{"formula": "CuAu-ordered GaAs₀.₅Sb₀.₅", "sg": "P4̄m2, No. 115", "case": "neutral Li interstitial, (001) biaxial strain ε = +2.4%, 32-atom cell, relative to the pure elements", "xc": "PET-OMat-S (machine-learned potential)", "defect formation enthalpy ΔHf [eV]": -0.54}
{"formula": "CaF2-type cobalt disilicide", "case": "neutral Si-site vacancy, 24-site supercell, μ_Si at the Si-rich limit", "xc": "SevenNet-l3i5 (machine-learned potential)", "defect formation enthalpy ΔHf [eV]": 2.26}